Compound & Symmetry & Case & Functional & Remark & Substitution energy [eV] \\
\hline
WMo$_{3}$Se$_{3}$Te$_{5}$ & P3m1 & Te-site Bi (site 1 of 5), 1 in 15 & LDA & doubtful: it includes the strain energy of another functional's geometry & 1.28 \\
WMoN2 & P3m1 & S substituting for N (site 3 of 4), 1 in 16 & revPBE & doubtful: it includes the strain energy of another functional's geometry & 2.04 \\
CdHg3Se4 & P-42m & Mg substituting for Hg (site 2 of 2), under -0.5% of biaxial strain in the (001) plane, 1 in 12 & PET-OMAD-S (machine-learned potential) & - & -1.98 \\
NbMoSe$_{4}$ & P-6m2 & Se-site S (next to 3 Nb), 1 in 16 & MACE-MPA-0 (machine-learned potential) & doubtful: it includes the strain energy of another functional's geometry & -0.39 \\
InB2P2As & I-4m2 & Te substituting for P, 1 in 10 & WC & doubtful: it includes the strain energy of another functional's geometry & 1.87 \\
Mo$_{3}$Al$_{8}$ & C2/m & Al-site Ge (site 1 of 4), 1 in 24 & GGA-PBEsol & - & 0.53 \\
CoNi$_{3}$Si$_{2}$ & Pmc2$_{1}$ & Si-site Sb (next to 4 Co and 6 Ni), 1 in 8 & GGA-PBEsol & - & 2.18 \\
ordered GaP$_{0.5}$As$_{0.5}$ & Pm & As-site Ge (site 1 of 3), 1 in 6 & rSCAN & doubtful: it includes the strain energy of another functional's geometry & 1.52 \\
BaMg$_{2}$P$_{2}$ & P-3m1 & Mg-site Cu, 1 in 12 & LDA & doubtful: it includes the strain energy of another functional's geometry & 2.30 \\
NaZnAs & P4/nmm & Zn-site Ga, 1 in 8 & SevenNet-l3i5 (machine-learned potential) & - & 0.20 \\
CdZn7S8 & P3m1 & Ag substituting for Cd, 1 in 4 & r2SCAN+D3(BJ)-ATM & doubtful: it includes the strain energy of another functional's geometry & 1.91 \\
lanthanum metaphosphate & C222$_{1}$ & O-site N (site 4 of 5), 1 in 18 & r²SCAN & - & 5.23 \\
MoTaS$_{2}$Se$_{2}$ & P3m1 & S-site As (next to 3 Ta), 1 in 8 & PBE+D3(BJ) & - & 2.30 \\
In$_{2}$GaAsSb$_{2}$ & P3m1 & Sb-site Te (next to 1 Ga and 3 In), 1 in 12 & PET-MAD-S 1.6 (machine-learned potential) & - & -0.34 \\
BiRuO3 & R3c & Cd substituting for Bi, 1 in 6 & GGA-PBE & doubtful: it includes the strain energy of another functional's geometry & -0.26 \\
In2AsP & P-4m2 & C substituting for P (site 1 of 2), 1 in 6 & optB88-vdW & doubtful: it includes the strain energy of another functional's geometry & 3.27 \\